Computed values

crystal & system & functional & remark & Hf 4f7/2 XPS peak position on a binding-energy scale zeroed at the adsorbate-free surface's vacuum level and calibrated with one measured line [eV] \\
\hline
hydroxylated monoclinic HfO$_{2}$ ($\bar{1}$11) facet with 2.3 terminal OH and 2.3 μ-OH groups per nm² & surface Hf atom (bonded to 6 O, and to S of the adsorbate; 1.8 Å below the adsorbate-free surface's top heavy atom) beside intact adsorbed PhSH, coverage 0.76 per nm² & HSE06 ΔSCF on r²SCAN+rVV10 geometries & its lab check passed, but had no case like this; its calibration, in a metal, may not carry over; less sure for a transition metal in a compound & 21.36 \\
hydroxylated α-cristobalite SiO$_{2}$(101) (single silanols, 4.9 OH/nm²) & Hf atom (in C2H7HfO2; bonded to H and 2 O, and to 2 O of the surface) of the adsorbed product of the step O-Hf(OMe)3* → O-HfH(OMe)2* + H2C=O (earlier: Hf(OMe)4 monomer binds at O-H and loses OMe as MeOH), coverage 0.61 per nm² & PBEsol ΔSCF on r²SCAN+rVV10 geometries & its lab check passed, but had no case like this; its calibration, in a metal, may not carry over; the product may have lower forms; less sure for a transition metal in a compound & 21.98 \\